DFT results

We ran GGA-PBEsol on polar orthorhombic (Pca21) Hf0.5Zr0.5O2 with Y on 6.25% of the cation sites, Ti on 3.12% of the cation sites and compensating vacancies on 1.56% of the O sites (stress-free, one quasi-random Zr15Hf14Y2TiO63 cell, single domain, axis 1 the long one and 3 along the polarization as counted from fluorite) (remark: not checked against measurements) and found that its elastic constant C44 is 77 GPa, its elastic constant C55 is 75 GPa and its elastic constant C66 is 112 GPa. When Al on Hf's site next to a vacancy of O in HfZrO4 in Pc (polar orthorhombic phase, Hf and Zr in alternate (001) planes, charge +2, spin 1/2, on the O site with 2 Hf and 2 Zr at a mean 2.19 Å, about C1 symmetry, nucleus: O with 2 Hf at 2.05 to 2.25 Å and 1 Zr at 2.10 Å, 2.62 Å from the atom with the most spin) is calculated with DD-PBE0 on HSE06 geometries, the isotropic ¹⁷O hyperfine coupling a is -15.1 MHz, the axial ¹⁷O hyperfine coupling b (A∥ = a + 2b) is -11.8 MHz, the quadrupole coupling eQVzz/h of ¹⁷O is 1.66 MHz and the net spin on the atom (in its Voronoi cell) is 0.068 electrons.